Calculated properties

- alpha-Al2O3 (space group R-3c), Hf on Al's site next to a vacancy of O, charge 0, spin 1/2, about C1 symmetry, nucleus: Al with 5 O at 1.81 to 2.02 Å, 2.69 Å from the atom with the most spin: DD-PBE0 on HSE06 geometries aluminum-27 nuclear quadrupole coupling eQV_zz/h -7.44 MHz, net unpaired spin inside the atomic Voronoi polyhedron 0.143 electrons
- cubic BAs (space group F-43m), Bi on B's site, net spin 1 μB at charge +1 and 0 μB at charge 0: DD-r2SCAN (remark: such barriers missed their lab check, and real ones can be far lower) classical hole-capture energy barrier from the crossing of the configuration-coordinate curves, initial charge 0 1.45 eV
- Al$_7$BN$_8$ (space group Cm, #8), Pd$_{\mathrm{B}}$, ordered phase of the alloy: G0W0@r2SCAN + r2SCAN relaxation energies (remark: less sure for a partly filled d or f shell; the host's gap may be too narrow; not converged with the cell's size; not checked against measurements) (-2/-3) CTL above the VBM 4.45 eV
- reconstructed amorphous SiO$_2$ with free OH after addition of HF at 5.5 per nm², recoil ejection of SiF2 from the surface, 19.89 eV center-of-mass recoil of SiF$_2$ along the outward normal, with its Si atom 2.10 Å below the highest atom and 2 Si-O bonds to the substrate, cell area 1.45 nm², T = 0 K, one trajectory: r2SCAN molecular dynamics (remark: a learned potential made the glass) ejection angle from the surface normal as the SiF$_2$O clears the surface 49 degrees, E$_∥$ of SiF$_2$O as it clears the surface 1.75 eV, internal kinetic energy of SiF$_2$O at the moment of escape 1.07 eV, lattice kinetic energy as the departing SiF$_2$O clears the slab 3.44 eV, maximum slab-atom displacement d$_{max}$ as the SiF$_2$O clears the surface 1.96 angstrom